DFT results

CdGaSbTe (R3m), (0001) biaxial strain, ε = +0.75%
functional: PBEsol
E(ε) − E(0): 0.827 meV/atom
direction-averaged in-plane stress σ<sub>ip</sub> (positive for tension): 0.654 GPa

SrPd<sub>2</sub>In (P6<sub>3</sub>/mmc), +0.5% uniaxial strain parallel to [11-20]
functional: PET-OMat-S (machine-learned potential)
E(ε) − E(0): 0.154 meV/atom
uniaxial normal stress (compression negative): 0.399 GPa

BeCdSi2As4 (I-4), -2.25% uniaxial strain along [001], other dimensions held
functional: PBEsol
E(ε) − E(0): 3.823 meV/atom
uniaxial normal stress (compression negative): -2.596 GPa

ZnTe (F-43m), +1.5% uniaxial strain along [111], other dimensions held
functional: LDA+SOC
E(ε) − E(0): 1.886 meV/atom
uniaxial normal stress (compression negative): 1.481 GPa

CsKBrI (R3m), +2% uniaxial strain parallel to [0001]
functional: r2SCAN
E(ε) − E(0): 0.598 meV/atom
uniaxial normal stress (compression negative): 0.212 GPa

K3Sc3Se2STe3 (Cm), +1.6% uniaxial strain along [100]
functional: PBEsol
E(ε) − E(0): 1.299 meV/atom
uniaxial normal stress (compression negative): 0.943 GPa

YAgSn<sub>2</sub>S<sub>4</sub> (P2/m), +2% uniaxial strain parallel to [001]
functional: PBEsol
E(ε) − E(0): 1.914 meV/atom
uniaxial normal stress (compression negative): 1.404 GPa

Na<sub>2</sub>Bi<sub>2</sub>O<sub>2</sub>SSe (P4mm), -0.75% uniaxial strain parallel to [001]
functional: PBEsol
E(ε) − E(0): 0.236 meV/atom
uniaxial normal stress (compression negative): -0.533 GPa

InGa<sub>4</sub>PAs<sub>4</sub> (R3m), under biaxial strain of +1.5% in the (0001) plane, other dimensions fixed
functional: PET-OMAD-S+D3(BJ) (machine-learned potential)
E(ε) − E(0): 4.903 meV/atom
direction-averaged in-plane stress σ<sub>ip</sub> (positive for tension): 2.268 GPa

MgPb<sub>2</sub>Se<sub>3</sub> (P-3m1), (0001) biaxial strain, ε = -2.4%
functional: PET-OMat-S (machine-learned potential)
E(ε) − E(0): 7.269 meV/atom
direction-averaged in-plane stress σ<sub>ip</sub> (positive for tension): -1.837 GPa

rock-salt TiC (Fm-3m), -0.75% uniaxial strain parallel to [001]
functional: MEAM (force field)
E(ε) − E(0): 0.942 meV/atom
uniaxial normal stress (compression negative): -3.768 GPa

TiSi<sub>2</sub>C<sub>3</sub> (P3m1), (10-10) biaxial strain, ε = +1%
functional: PBEsol
E(ε) − E(0): 2.976 meV/atom
direction-averaged in-plane stress σ<sub>ip</sub> (positive for tension): 4.285 GPa

Pb<sub>2</sub>MgSnTe<sub>4</sub> (R3m), (11-20) biaxial strain, ε = +1%
functional: LDA
E(ε) − E(0): 1.585 meV/atom
direction-averaged in-plane stress σ<sub>ip</sub> (positive for tension): 0.854 GPa

ZnAlBO<sub>4</sub> (I-4), under biaxial strain of +1.6% in the (001) plane, other dimensions fixed
functional: vdW-DF-cx
E(ε) − E(0): 5.010 meV/atom
direction-averaged in-plane stress σ<sub>ip</sub> (positive for tension): 5.229 GPa

GaAl3As3Sb (P3m1), -1.2% biaxial strain in the (0001) plane
functional: PET-MAD-S 1.6 (machine-learned potential)
E(ε) − E(0): 3.162 meV/atom
direction-averaged in-plane stress σ<sub>ip</sub> (positive for tension): -1.751 GPa

GeO2 (Ima2), +2% uniaxial strain along [100]
functional: r²SCAN+SOC
E(ε) − E(0): 1.238 meV/atom
uniaxial normal stress (compression negative): 1.099 GPa

B<sub>4</sub>PAsSb<sub>2</sub> (I-42m), (001) biaxial strain, ε = +3%
functional: r2SCAN
E(ε) − E(0): 21.78 meV/atom
direction-averaged in-plane stress σ<sub>ip</sub> (positive for tension): 7.303 GPa

TiAu<sub>4</sub> (I4/m), (110) biaxial strain, ε = +2.4%
functional: AM05
E(ε) − E(0): 13.58 meV/atom
direction-averaged in-plane stress σ<sub>ip</sub> (positive for tension): 5.201 GPa

CaPtPb2O6 (Cmmm), +4.5% uniaxial strain along [100]
functional: r2SCAN
E(ε) − E(0): 15.19 meV/atom
uniaxial normal stress (compression negative): 7.676 GPa

CdHg<sub>3</sub>Te<sub>4</sub> (I-42m), applied [001]–[110] shear of +6.75%
functional: optPBE-vdW
E(ε) − E(0): 8.703 meV/atom
shear stress τ: 1.114 GPa

AlB2-type MgB<sub>2</sub> (P6/mmm), applied [1-100]–[11-20] shear of +3%
functional: CHGNet 0.3.0 (machine-learned potential)
E(ε) − E(0): 1.427 meV/atom
shear stress τ: 1.658 GPa

Sn<sub>6</sub>STe<sub>5</sub> (P-3m1), under biaxial strain of -4.5% in the (10-10) plane, other dimensions fixed
functional: PET-OMat-S (machine-learned potential)
E(ε) − E(0): 41.34 meV/atom
direction-averaged in-plane stress σ<sub>ip</sub> (positive for tension): -5.251 GPa

TiCoSi (P-62m), -1.2% uniaxial strain parallel to [11-20]
functional: PET-MAD-S 1.6 (machine-learned potential)
E(ε) − E(0): 1.361 meV/atom
uniaxial normal stress (compression negative): -2.781 GPa

NaLaRuH<sub>6</sub> (F-43m), applied [001]–[110] shear of +4.5%
functional: r2SCAN
E(ε) − E(0): 2.330 meV/atom
shear stress τ: 1.535 GPa

CdZnTe<sub>2</sub> (R3m), applied [1-100]–[0001] shear of +4.5%
functional: r2SCAN
E(ε) − E(0): 3.076 meV/atom
shear stress τ: 0.696 GPa

SrHgSi (P6<sub>3</sub>/mmc), +2.4% uniaxial strain parallel to [0001]
functional: LDA
E(ε) − E(0): 1.792 meV/atom

Cd3Hg2Se5 (R3m), -1% biaxial strain in the (10-10) plane
functional: PET-OMat-S (machine-learned potential)
E(ε) − E(0): 1.169 meV/atom
direction-averaged in-plane stress σ<sub>ip</sub> (positive for tension): -0.631 GPa

Ta<sub>5</sub>Rh (P4/mmm), (001) biaxial strain, ε = -2%
functional: r²SCAN+SOC
remark: doubtful
E(ε) − E(0): 13.43 meV/atom

stannite-type copper zinc germanium sulfide, under uniaxial strain of +1.6% in the [001] direction
functional: PBEsol
E(ε) − E(0): 0.900 meV/atom
uniaxial normal stress (compression negative): 1.007 GPa

ZnSe (P3m1), under biaxial strain of +3% in the (0001) plane, other dimensions fixed
functional: Stillinger-Weber (force field)
E(ε) − E(0): 19.52 meV/atom
direction-averaged in-plane stress σ<sub>ip</sub> (positive for tension): 4.527 GPa

GaAl<sub>2</sub>As<sub>3</sub> (I-4m2), under uniaxial strain of +2% in the [001] direction, other dimensions fixed
functional: r2SCAN
E(ε) − E(0): 3.279 meV/atom
uniaxial normal stress (compression negative): 2.300 GPa

LaAuSn (P63mc), -1% biaxial strain in the (0001) plane
functional: r²SCAN+D3(BJ)
E(ε) − E(0): 2.307 meV/atom
direction-averaged in-plane stress σ<sub>ip</sub> (positive for tension): -1.499 GPa